Task: estimate the r²SCAN+rVV10 result for the reaction Zr(NMe2)4 → ZrC8H24N4* (in which the surface's N-Si bond parts; Zr(NMe2)4 = tetrakis(dimethylamido)zirconium) on amorphous Si3N4 with 4.3 NH2 and 4.3 NH per nm² (1.16 nm² cell) (remark: one patch of a glass that a learned potential made; the slab has a lower form).
Answer: Bader charge of the reacting Si atom at the transition state 3.08 e

Task: estimate the r²SCAN+rVV10 result for the ligand transfer F* + Al(CH3)3 → CH3* + AlF(CH3)2, which hands CH3 to a top Si atom (originally bonded to 3 O and 1 F) on SiO2(101) (α-cristobalite) with 4.9 F nm⁻² (1.63 nm² supercell).
Answer: Bader charge of the reacting Si atom at the transition state 3.32 e, Bader charge of the reacting F atom at the transition state -0.93 e, Bader charge of the reacting Al atom at the transition state 2.42 e and Bader charge of the reacting C atom at the transition state -0.79 e

Task: estimate the r²SCAN+rVV10 result for the reaction C3H9Si* + H2 → C3H10Si + H* at a full inhibitor layer of chlorotrimethylsilane (bound by SiMe3Cl → SiC3H9* + Cl*; 2.2 per nm²) on pristine TiN(100) (surface cell area 1.78 nm²).
Answer: Bader charge of the reacting Si atom at the transition state 2.14 e and Bader charge of the reacting C atom at the transition state -0.77 e

Task: estimate the r²SCAN+rVV10 result for the reaction O-[C4H12NSi]* + MoO2Cl2 → O-MoOCl2(O[C4H12NSi])* at a full inhibitor layer of bis(dimethylamino)dimethylsilane (bound by SiMe2(NMe2)2 + H* → SiC4H12N* + C2H7N; 2.3 per nm²) on hydroxylated (-111) surface of monoclinic ZrO2, with 4.5 bridging OH groups per nm² (surface cell area 1.33 nm²) (remark: the reference layer relaxed to a lower form).
Answer: Bader charge of the reacting Si atom at the transition state 3.08 e and Bader charge of the reacting Mo atom at the transition state 2.61 e

Q: What does r²SCAN+rVV10 give for the reaction aniline → NHPh* + H* (by N-H scission, opening one of the surface's Si-N bonds) on a-Si2N2O (NH2: 1.7 nm⁻², OH: 3.4 nm⁻², NH: 3.4 nm⁻²) (surface cell area 1.18 nm²) (remark: one patch of a glass that a learned potential made; the slab has a lower form)?
A: The Bader charge of the reacting Si atom at the transition state is 3.15 e and the Bader charge of the reacting H atom at the transition state is 0.51 e.

Q: What does r²SCAN+rVV10 give for the reaction SiMe3(NMe2) → SiMe3* + NMe2* (SiMe3(NMe2) = (dimethylamino)trimethylsilane) on pristine TiC(100) (surface cell area 1.21 nm²)?
A: The Bader charge of the reacting Si atom at the transition state is 2.81 e and the Bader charge of the reacting N atom at the transition state is -1.35 e.

Q: What does r²SCAN+rVV10 give for the reaction MoCp2H2 → MoH(C5H5)2* + H* (MoCp2H2 = bis(cyclopentadienyl)dihydridomolybdenum) on bare C54-phase TiSi2(001) (surface cell area 1.57 nm²) (remark: the slab has a lower form)?
A: The Bader charge of the reacting Si atom at the transition state is -0.03 e, the Bader charge of the reacting Mo atom at the transition state is 0.83 e and the Bader charge of the reacting H atom at the transition state is -0.61 e.